DFT results

At the r²SCAN+rVV10 level, MnHfN2 in P3m1 (remark: doubtful: a missing or small moment may come from starting with too little spin, or none) shows an average volume per atom of 10.8 Å^3/atom.
According to DD-r²SCANH+SOC, CdSb2 in Pna21 has a computed electronic band gap of 1.19 eV.
According to GGA-PBEsol, AuAg in P4/nmm (remark: doubtful) has a Fermi velocity averaged over the Fermi surface of 11.69 10⁵ m/s.
At the GGA-PBEsol level, SrLiSb in P4/nmm shows a bulk modulus of 36 GPa.